According to HSE06@PBE, a (110) film of InP (about 12 Å thick, with Sb for the outermost P) has an electron affinity (EA) of 3.61 eV.

At the PBE level, the (110) surface of Mg2SO [P4/mmm] (14.6 Å film) shows an electron affinity (EA) of 2.67 eV.